First-principles data

MACE-MPA-0 (machine-learned potential) run on boron thiophosphate (BPS4) (I-4, #82) finished: ΔH_f = -0.26 eV/atom
PBEsol run on ordered Mg0.5Hg0.5S (P-4m2, #115) finished: ΔH_f = -0.79 eV/atom